Simulation summary

Within G0W0@ωB97X-D3(BJ)//ωB97X-D3(BJ), gaseous AlH2(OH) (name: dihydrido(hydroxo)aluminium) (remark: not checked against measurements) is found to have an E_B of occupied level 2 (numbered from the HOMO, degenerate levels grouped) of 12.4 eV, an E_B of occupied level 3 (numbered from the HOMO, degenerate levels grouped) of 12.7 eV, an E_B of occupied level 4 (numbered from the HOMO, degenerate levels grouped) of 14.2 eV, an E_B of occupied level 5 (numbered from the HOMO, degenerate levels grouped) of 17.6 eV and an E_B of occupied level 6 (numbered from the HOMO, degenerate levels grouped) of 30.8 eV.
gaseous AlH2Ph (name: dihydrido(phenyl)aluminium) was studied in G0W0@ωB97X-D3(BJ)//ωB97X-D3(BJ) (remark: not checked against measurements), where its E_B of occupied level 2 (numbered from the HOMO, degenerate levels grouped) equals 10.4 eV, its E_B of occupied level 3 (numbered from the HOMO, degenerate levels grouped) equals 11.3 eV, its E_B of occupied level 4 (numbered from the HOMO, degenerate levels grouped) equals 12.2 eV, its E_B of occupied level 5 (numbered from the HOMO, degenerate levels grouped) equals 12.6 eV, its E_B of occupied level 6 (numbered from the HOMO, degenerate levels grouped) equals 13.2 eV and its E_B of occupied level 7 (numbered from the HOMO, degenerate levels grouped) equals 14.5 eV.